Computed values

compound, symmetry, case, method, result
LiFe3Co3AsP3, P-6m2, "double counting: fixed, kelvin: 600", PBEsol+DMFT at 600 K with a fixed double counting, "minimum of the magnetic-ion character at the VBM and at the CBM (DMFT, 0 if gapless or if the gap is set by a wide band) 0.00 %"
SnCdAs, No. 166, -, r2SCAN+rVV10, E_form -0.1 eV per atom
Cu3Pd3Ni2, No. 99, "double counting: fixed, bands: r2scan, kelvin: 600", r2SCAN+DMFT at 600 K with a fixed double counting, "minimum of the magnetic-ion character at the VBM and at the CBM (DMFT, 0 if gapless or if the gap is set by a wide band) 0.00 %"
GaAu3ZnSe4, No. 3, -, r2SCAN+rVV10, magnetic moment 0.0 μB per atom
ZrSc2O, No. 65, -, r²SCAN, bulk elastic modulus 101 GPa
Zn2Sr3O5, No. 63, -, r²SCAN, calculated direct band gap 1.75 eV
SrSb2Te4, Pnma, -, r²SCAN, magnetic moment 0.0 μB per atom
BeCN2, R-3m, -, G0W0@r2SCAN, lowest direct E_g^QP (G0W0 from r2SCAN) 6.47 eV; r2SCAN-based G0W0 direct–fundamental gap difference 0.33 eV
VMnLi10O7, No. 156, -, r2SCAN+U, maximum local magnetic moment 4.28 Bohr magnetons; J_s 0.00 T; energy change from FM to the most stable non-FM ordering -73 meV per magnetic atom
Al2MgSiO6, No. 166, -, r²SCAN, mass density 3.20 g cm⁻³; energy above the lowest-energy combination of other phases 297 meV atom⁻¹; crystal binding energy relative to isolated atoms 5.95 eV per atom
cubic BiBa2SbO6, -, -, HSE06, calculated direct band gap 4.02 eV
orthorhombic NbCaO3, -, -, r²SCAN, magnetic moment 0.0 μB per atom